First-principles data

According to HSE06, NaLa(CO3)2 (space group #26) has a net magnetization of 0.00 μB/atom.

At the r²SCAN level, SrSc2O4 (strontium scandate) (space group #63) shows a net magnetization of 0.00 μB/atom.

At the r²SCAN level, Mg4CuIn (space group #97) shows a net magnetization of 0.00 μB/atom.

At the HSEsol level, ordered Cd0.25Zn0.75Se (space group #215) shows a net magnetization of 0.00 μB/atom.

At the r²SCAN level, LiGdTe2 (space group #166) shows a net magnetization of 0.00 μB/atom.

According to r²SCAN, Cu2SnTe3 (space group #44) has a net magnetization of 0.00 μB/atom.

According to r²SCAN, Fe3Ni (space group P63/mmc) has a net magnetization of 2.35 μB/atom.

According to r2SCAN+rVV10, In3AsSe2S (space group #8) has a net magnetization of 0.00 μB/atom.

According to r2SCAN+rVV10, Ac2PtSe (space group #166) has a net magnetization of 0.00 μB/atom.

At the r²SCAN level, Y4Ir7Si6 (space group #229) shows a net magnetization of 0.00 μB/atom.

At the r2SCAN+rVV10 level, LiInGe2O6 (space group #15) shows a net magnetization of 0.00 μB/atom.

At the r²SCAN level, Fe3Co7 (space group C2/m) shows a net magnetization of 2.20 μB/atom.